First-principles data

ωB97X-D3(BJ) gives the gas-phase reaction MoH2Cp2 + Si(OH)4 → MoH2(OSi(OH)3)Cp + CpH (second reactant: a molecular model of a silanol, in a model with no Si-H; surface modeled: silica) a length of the new molybdenum–oxygen bond in the first reaction product of 1.85 Å, a Mayer bond index for the Mo-O bond formed in the first product of 0.88, a q_Mo (Hirshfeld, product 1) of 0.51 e, a length of the newly formed H–C bond in the second product of 1.11 Å and a Mayer bond order between the newly bonded H and C atoms in the second product of 0.92.
r2SCAN + defect scattering theory gives the point defect Mn_Nb in Nb (Im3̄m) (remark: it's magnetic in only some functionals) a dρ_0/dc (c → 0) of 2.58 μΩ cm per at.%.